Simulation summary

Interstitial Zr in monoclinic ZrO2 (P21/c) (charge -1, spin 1/2, about C1 symmetry, nucleus: Zr with 7 O at 2.04 to 2.34 Å, 4.19 Å from the atom with the most spin) was studied in DFT-HSE06 (remark: hardly checked against measurements for such a metal; much of the isotropic part may be the PAW potential's error; the isotropic part is numerically unsure by about 3 MHz; the orbital term is left out, and may be large; the isotropic part lacks core polarization), where its isotropic component of the ⁹¹Zr hyperfine tensor equals -9.51 MHz.
A vacancy of Zr in HfZrO4 (Pc) (polar orthorhombic phase, Hf and Zr in alternate (001) planes, charge -3, spin 1/2, about C1 symmetry, nucleus: Zr with 7 O at 2.03 to 2.28 Å, 3.2 Å from the atom with the most spin) was studied in DFT-HSE06 (remark: this charge is never the stable one; the isotropic part is numerically unsure by about 3 MHz; the isotropic part lacks core polarization), where its isotropic component of the ⁹¹Zr hyperfine tensor equals 1.82 MHz.